First-principles data

Zn3Sb2 (space group Pn-3m)
functional: DFT (r2SCAN)
density ρ: 5.895 g/cm3
nearest-neighbor distance averaged over all atoms: 2.719 Å
a-axis lattice constant: 6.280 Å
average distance from the Zn site to its 4 nearest neighbors: 2.719 Å
expt.: Zn3Sb2 (orthorhombic): density = 6.33 g/cm³